## langasite Ba3Fe3Si2TaO14, two-up, one-down spin sequence
PBEsol results
average nearest-neighbour interatomic distance: 1.870 Å

## CdGa4Bi4Se (space group #160)
PET-OMAD-S (machine-learned potential) results
remark: without LO-TO splitting
highest-frequency Γ mode without LO–TO splitting: 221 1/cm